DFT results

We ran DFT (r2SCAN) on the (S_O–Y_Hf) defect complex in m-hafnium(IV) oxide (q = -1, 3-fold coordinated O site, host O–Hf bond lengths 2.04–2.14 Å) and found that its mean Bader charge on 2 O atoms at 3.4 Å from the defect centre is -1.36 e, its mean Bader charge on 2 O atoms at 3.5 Å from the defect centre is -1.35 e, its mean Bader charge on 2 O atoms at 3.9 Å from the defect centre is -1.33 e and its net Bader charge of one hafnium atom located 4.0 Å from the centre of the defect is 2.63 e.